DFT results

According to r²SCAN+rVV10, Ac2SiI2 in R-3m (at 600 K) has a median phonon mean free path for heat conduction of 17 nm, a median heat-carrier speed of 1.4 km/s and a κ-weighted median phonon relaxation time of 11 ps.